With PET-OMat-S (machine-learned potential), we obtain for MgZrN2 (No. 166) (-3% (0001) biaxial strain, out-of-plane dimension fixed) an energy relative to the unstrained structure of 34.77 meV/atom and a mean in-plane stress (negative in compression) of -17.17 GPa.